{"compound": "vacuum-separated ZrO₂ (011) slab containing 8 cation planes and constructed from the non-centrosymmetric orthorhombic structure (space group Pca2_1)", "system": "polar c axis, in-plane lattice parameters relaxed, as-cut surface areas, clean surfaces, faces labeled by the as-cut polarization", "method": "PBEsol on r²SCAN+rVV10 geometries", "remark": "not checked against measurements; the film left that phase as it relaxed, and what it became depends on the search", "excess energy per surface area (mean of both faces, relative to the crystal) [J/m²]": 0.874, "energy relative to the bulk monoclinic (P21/c) phase [meV per cation]": 310.4, "vacuum level at the polarization's positive face minus that at its negative face [eV]": 0.00}
{"compound": "amorphous In-Ga-Zn-O (In:Ga:Zn = 5:1:6)", "system": "In atom (bonded to 6 O; 3.30 Å from the defect) at interstitial H (charge -1; as H on metal; nearest metals Zn at 1.9 Å, In at 2.0 Å, In at 2.2 Å, Zn at 3.2 Å and Ga at 3.3 Å)", "method": "LAK on r²SCAN geometries", "remark": "such values missed their lab check, which had only other elements; a learned potential made the glass; usually not the lowest form at this charge", "quadrupole coupling C_Q of ¹¹⁵In [MHz]": 188}
{"compound": "intermediate in the aqueous cleavage of the Ga-O bond of Ga(OH)2(H2O)-OSn(OH)3 (a cluster model of an oxide of In, Ga, Zn or Sn, such as IGZO or ITO) by HCl", "system": "3 further explicit waters, etchant at 1 mol/L, its parts already together, a path on which the metal first binds the new group; at this point: with the bond whole and a new group other than water on the metal", "method": "B3LYP-D4/C-PCM", "Ga-O distance (bond to the leaving group) [Å]": 1.918, "Ga-Cl distance (new bond) [Å]": 2.193, "angle between the new bond and the bond to the leaving group [degrees]": 111}
{"compound": "cation-codoped polar orthorhombic ZrO₂ containing Al (9.38% of cation sites) and V (9.38% of cation sites)", "system": "no applied stress, random alloy modelled by one Zr₂₆Al₃V₃O₆₄ SQS, single-domain, axis convention: 1 the longest axis, 3 parallel to P on the fluorite-referenced branch", "method": "GGA-PBEsol", "remark": "not checked against measurements", "elastic constant C11 [GPa]": 249, "elastic constant C22 [GPa]": 328, "elastic constant C33 [GPa]": 323, "elastic constant C23 [GPa]": 122, "elastic constant C13 [GPa]": 74, "elastic constant C12 [GPa]": 105}
{"compound": "single adatom of O on a one-layer-thick WSe₂ sheet", "method": "r²SCAN+rVV10", "remark": "the saddle lies beneath the surface", "distance to the nearest W atom (at the easiest hop's saddle) [Å]": 1.94, "height above the clean surface's outermost atom (at the easiest hop's saddle) [Å]": -2.49, "Bader charge (at the easiest hop's saddle) [e]": -1.05, "magnitude of its Hirshfeld spin moment (at the easiest hop's saddle) [μB]": 0.00}
{"compound": "WO₃", "space_group": "P2₁/c", "system": "Mo-on-W substitution (Mo_W)", "method": "r²SCAN with HSE06 band edges", "remark": "less sure for a partly filled d or f shell; the carriers may be the host's own; a charge may not be stable; the host's gap is unsure", "transition level above valence band (+2/0) [eV]": 0.65, "transition level below conduction band (+2/0) [eV]": 2.46}
{"compound": "Si₂N₂O", "space_group": "Cmc2₁", "system": "Ti-on-Si substitution (Ti_Si), Q = -2, S = 1, ~C1", "method": "PBEsol on HSE06 geometries", "remark": "this charge is never the stable one; the ground state is unsure", "net spin on all the N atoms [electrons]": 0.27, "net spin on all the O atoms [electrons]": 0.09, "net spin on all the Si atoms [electrons]": 0.19, "net spin on all the Ti atoms [electrons]": 1.45}
{"compound": "amorphous In-Ga-Zn-O (In:Ga:Zn = 1:4:1)", "system": "Ga atom (bonded to 5 O; 3.06 Å from the defect) at an O vacancy (charge +2; the missing O was bonded to 1 In and 2 Ga; nearest metals Ga at 2.1 Å, Ga at 2.3 Å, Ga at 2.5 Å, In at 2.9 Å and Ga at 2.9 Å)", "method": "HSE06 on r²SCAN geometries", "remark": "such values missed their lab check; a learned potential made the glass", "quadrupole coupling C_Q of ⁷¹Ga [MHz]": -17.1}
{"compound": "aqueous reaction Si(NHSiH₃)₂(OH)-NHSiH₃ + F⁻ (Si–N cleavage, SiN_x cluster model)", "system": "3 extra explicit H2O, [etchant] = 1 M, associative pathway", "method": "LC-ωPBE-D3(BJ)/SMD//B3LYP-D4", "remark": "this method missed its lab check", "Gibbs energy of the reactant complex relative to the separated reactants (25 °C) [kJ/mol]": 30.5, "Gibbs energy of the first transition state relative to the separated reactants (Si-F forms, 25 °C) [kJ/mol]": 54.8, "Gibbs energy of the first intermediate relative to the separated reactants (adduct, 25 °C) [kJ/mol]": 38.2, "Gibbs energy of the second intermediate relative to the separated reactants (adduct, 25 °C) [kJ/mol]": 73.7, "Gibbs energy of the product complex relative to the separated reactants (25 °C) [kJ/mol]": 16.1}
{"compound": "a single Mg adatom on bare TiN(111), ending in Ti", "method": "rev-vdW-DF2", "remark": "the program warned about an electronic state", "distance to the nearest Ti atom (at the easiest hop's saddle) [Å]": 2.77, "height above the clean surface's outermost atom (at the easiest hop's saddle) [Å]": 2.30, "magnitude of its Hirshfeld spin moment (at the easiest hop's saddle) [μB]": 0.00}
{"compound": "isolated Cl⁰–Re⁰ atom pair", "system": "collision treated classically, repulsive wall only, lowest state found, as a function of relative translational energy", "method": "scalar-relativistic ωB97M-V", "remark": "not checked against measurements", "momentum-transfer cross section (at 100 eV) [Å²]": 4.11, "momentum-transfer cross section (at 300 eV) [Å²]": 2.58, "momentum-transfer cross section (at 1000 eV) [Å²]": 1.38, "momentum-transfer cross section (at 3000 eV) [Å²]": 0.712}
{"compound": "α-cristobalite SiO₂(101) surface with a single-silanol density of 4.9 nm⁻²", "system": "reaction O-Hf(NEt2)3* + H2S → O-Hf(NEt2)2(SH)* + HNEt2 (co-reactant's ligand exchange; following O-H* + Hf(NEt2)4 → O-Hf(NEt2)3* + HNEt2; the grafted Hf is bonded to one O and one OH of the surface), A = 1.63 nm² per surface cell", "method": "RPBE//r²SCAN+rVV10", "remark": "not checked against measurements", "adsorption energy before reaction (negative if bound) [eV]": -0.02, "reaction energy (from the separated reactants to the separated products) [eV]": -0.81, "reaction energy (from the separated reactants to the separated products, at the best site found) [eV]": -1.24, "reaction energy (from the separated reactants to the adsorbed products, before desorption) [eV]": 0.02, "desorption energy of the gaseous product [eV]": -0.83}
{"compound": "the gas-phase dissociative electron attachment e⁻ + InH2(OMe) → InH2⁻ + OCH3", "method": "CCSD(T)//ωB97X-D3(BJ)", "remark": "not checked against measurements", "thermochemical threshold energy at 0 K [eV]": 2.01}
{"compound": "a 4-layer stack of GaS in AbbA BccB CaaC AbbA stacking", "system": "sites lettered from the bottom, anions in capitals", "method": "r²SCAN+rVV10", "remark": "not checked against measurements", "interlayer binding energy (per interface) [meV/Å²]": 15.55, "electrostatic potential step (vacuum above minus below) [mV]": -30.8, "out-of-plane 2D polarization (positive upward) [pC/m]": -0.273}
{"compound": "Si", "system": "F interstitial complexed with an O interstitial (Fᵢ–Oᵢ), charge 0, spin 1/2, about Cs symmetry, nucleus: Si with 4 Si at 2.33 to 2.36 Å, 5.45 Å from the atom with the most spin", "method": "HSE", "remark": "this charge is never the stable one; the isotropic part lacks core polarization", "principal ²⁹Si hyperfine value (smallest in size) [MHz]": -19.7, "principal ²⁹Si hyperfine value (middle in size) [MHz]": -19.8, "principal ²⁹Si hyperfine value (largest in size) [MHz]": -22.4}
{"compound": "H abstraction from adsorbed BHOC(CH₃)(CHC(CH₃)(O)), giving BOC(CH₃)(CHC(CH₃)(O))* + H*, on Ru(101̄5)", "method": "optB88-vdW//rev-vdW-DF2", "remark": "the same calculation in rev-vdW-DF2 missed its lab check", "activation barrier from the adsorbed reactant [eV]": 0.06}
{"compound": "amorphous In-Ga-O with In:Ga = 1:2", "system": "O atom (bonded to 1 In and 2 Ga; 3.67 Å from the defect) at interstitial H (charge -1; as a hydroxyl; nearest metals Ga at 2.5 Å, In at 2.6 Å, Ga at 2.7 Å, In at 2.7 Å and In at 3.5 Å)", "method": "LAK on r²SCAN geometries", "remark": "such values missed their lab check; a learned potential made the glass; metals trap two of the electrons, and in HSE06 such forms are almost never as stable as charge +1; includes a lasting rearrangement of the glass", "quadrupole coupling C_Q of ¹⁷O [MHz]": 4.31}
{"compound": "fluorine interstitial (F_i) in amorphous Ga-Zn oxide with Ga:Zn = 2:1", "system": "fluoride site at q = -1, bond lengths F–Ga 1.99 Å, F–Zn 2.07 and 2.40 Å, Fermi level at the CBM, relative to ½F₂", "method": "r²SCAN", "remark": "a learned potential made the glass; not checked against measurements; one site in one model", "formation energy (charge -1) [eV]": -3.53}
{"compound": "the gas-phase dissociative electron attachment e⁻ + SiF2(OH) → SiF2 + OH⁻", "method": "ωB97M-V//ωB97X-D3(BJ)", "remark": "not checked against measurements", "thermochemical threshold energy at 0 K [eV]": 1.49}
{"compound": "atomic Cl adsorbed on fluorinated hexagonal La2O3(0001), with 15.0 F per nm²", "system": "adsorbate density 0.83 nm^-2", "method": "rev-vdW-DF2//r²SCAN+rVV10", "remark": "not checked against measurements; one of several forms of this termination; the surface is metastable, as it has a lower form", "adsorption energy (negative if bound) [eV]": -1.36, "adsorption energy (against half a free Cl2 molecule) [eV]": 0.06}
{"compound": "CO adsorbed on hydroxylated monoclinic HfO2(001), with 7.6 bridging OH per nm²", "system": "coverage 0.95 per nm², intact", "method": "r²SCAN+rVV10", "remark": "not checked against measurements", "adsorption energy (negative if bound) [eV]": -0.46}
{"compound": "aqueous cleavage of the Sn-O bond of Sn(OH)3-OGa(OH)2(H2O) (a cluster model of an oxide of In, Ga, Zn or Sn, such as IGZO or ITO) by H2O2 (keeping its O-O bond)", "system": "3 additional explicit water molecules, 1 M etchant, pathway in which the metal first binds the incoming group", "method": "ωB97M-V/C-PCM//B3LYP-D4", "remark": "this method missed its lab check; the change with temperature is unreliable; the metal has fewer neighbors than in many solids, so may react far more easily than its film; the metal may hold too few waters; ωB97M-V's barriers on metals are below measured ones; forms with a further bridge, which can be much lower, were left out", "log10 of the Eyring rate per bond in s⁻¹ (80 °C, 1 mol/L of etchant)": 2.9}
{"compound": "hydrogen interstitial (H_i) in amorphous Ga-Zn oxide with Ga:Zn = 1:5", "system": "model 4 (150 atoms/cell)", "method": "HSE06 (relaxed in HSE06) + transition-state theory with r²SCAN prefactors", "remark": "a learned potential made the glass; the activation energy is too high, to judge by measurements", "log10 of the defect's diffusivity in cm²/s (charge +1, at 100 °C)": -15.5, "log10 of the defect's diffusivity in cm²/s (charge +1, at 200 °C)": -12.6, "log10 of the defect's diffusivity in cm²/s (charge +1, at 300 °C)": -10.7, "log10 of the defect's diffusivity in cm²/s (charge +1, at 400 °C)": -9.3}
{"compound": "Ca-Hf co-doped h-BN-like AlN (4.17% Ca, 4.17% Hf of cation sites), constrained to be planar", "system": "relaxed lattice parameters and positions (zero stress), one Al₄₄Ca₂Hf₂N₄₈ SQS, no configurational averaging", "method": "GGA-PBEsol", "remark": "the same calculation in HSE06 missed its lab check", "theoretical band gap (counting any defect levels) [eV]": 2.78}
{"compound": "H⁻ production by DEA to gas-phase GeHI₃ with GeI₃ as the neutral fragment", "method": "r²SCAN-D4//ωB97X-D3(BJ)", "remark": "not checked against measurements", "thermochemical threshold energy at 0 K [eV]": 2.10}
{"compound": "reaction Cu(P(CH3)3)(Cp)* → Cu(cyclo[CCHCHCHCH])(P(CH3)3)* + H* on Al-terminated θ-CuAl2(001)", "method": "rev-vdW-DF2", "C-H distance in the transition state (breaking bond) [Å]": 1.54, "magnitude of the transition state's imaginary frequency (rigid slab) [cm-1]": 1157, "net Bader charge on the adsorbate in the transition state [e]": -1.69, "zero-point correction to the forward barrier [eV]": -0.17}
{"compound": "reaction Ti(N(CH3)2)2Cl2* → Ti(N(CH3)2)Cl2* + N(CH3)2* on Si-terminated C54-TiSi2(111) precovered with 17.6 Si per nm²", "system": "in-plane cell area 1.36 nm²", "method": "r²SCAN+rVV10//rev-vdW-DF2", "remark": "the same calculation in rev-vdW-DF2 missed its lab check on clean surfaces' barriers; the surface itself rearranges; the layer rearranges into a lower form than its reference; the layer has a lower arrangement that the search missed; the saddle has no imaginary mode on a rigid slab; counts from the reactant's rearranged layer; the search may have missed a lower arrangement of the layer; DFT didn't follow the whole path", "activation barrier from the adsorbed reactant [eV]": 0.20, "reverse activation barrier from the separately adsorbed products [eV]": 1.86}
{"compound": "homogeneous gas reaction in which Zn(C₂H₅)₂ and AlH₃ swap ligands to yield ZnH(C₂H₅) and AlH₂(C₂H₅)", "method": "ωB97X-D3(BJ)", "Zn-C distance (reacting bond in the first reactant) [Å]": 1.96, "Zn-C Mayer bond order (reacting bond in the first reactant)": 0.97, "Hirshfeld charge on the Zn in the first reactant [e]": 0.48, "Al-H distance (reacting bond in the second reactant) [Å]": 1.59, "Al-H Mayer bond order (reacting bond in the second reactant)": 0.95, "Hirshfeld charge on the Al in the second reactant [e]": 0.49}
{"compound": "amorphous In-Ga-Zn oxide (In:Ga:Zn = 4:1:1)", "system": "O atom (neighbours Ga at 1.94 Å (which has 5 O), Zn at 2.05 Å (4 O), In at 2.21 Å (5 O), In at 2.23 Å (6 O); 2.57 Å from the defect) at an O vacancy (charge +2; the missing O was bonded to 3 In and 1 Zn; nearest metals Zn at 2.1 Å, In at 2.4 Å, In at 2.7 Å, In at 2.8 Å and Ga at 3.2 Å)", "method": "r²SCAN ΔSCF", "remark": "not checked against measurements; a learned potential made the glass; includes a lasting rearrangement of the glass; without the cell's charged background, about 0.2 eV higher per unit of positive charge", "core-level O 1s binding-energy shift (relative to its element's mean in the defect-free film) [eV]": 0.71}
{"compound": "La-incorporated HfO₂/SiO₂ on Si(001)", "system": "model's only O atom bonded to two Hf and one Si in the amorphous SiO2 on the channel's upper face in a stack", "method": "PBEsol on HSE06 geometries", "remark": "atoms' shifts narrowly missed their lab check; one small model of the interface", "initial-state O 1s binding-energy shift (relative to the mean line inside the amorphous SiO2 on the channel's upper face) [eV]": 0.13}
{"compound": "clean Cu(111)", "system": "reaction MeSO3H → CH3O3S* + H* (by C-H scission; MeSO3H = methanesulfonic acid), A = 0.88 nm² per cell", "method": "RPBE//r²SCAN+rVV10", "remark": "not checked against measurements", "reaction energy (from the separated reactants to the adsorbed products, with the surface annealed) [eV]": 1.25}
{"compound": "Mo", "space_group": "Im3̄m", "system": "Br interstitial (Brᵢ), additional low-lying site, Br in 8-fold Mo coordination, offset by 1.76 Å from the nearest unrelaxed Mo position", "method": "r²SCAN+rVV10 on rescaled r²SCAN geometries", "remark": "not checked against measurements; the small cell strains the interstitial, raising its energy", "relative energy (above r2SCAN's most stable site, which has Br next to 5 Mo, host Mo displaced off the lattice sites; without zero-point energy) [eV]": 0.04}